Q: What does DFT (r2SCAN) give for Mn3FeB16 [P2/m]?
A: The net magnetic moment μ is 0.01 μB per atom.